Simulation summary

orthorhombic Gd(SO₄)F (Pnma) | r²SCAN | average Bader charge of Gd 2.36 e | average Bader charge of S 4.13 e | average Bader charge of O -1.43 e | average Bader charge of F -0.78 e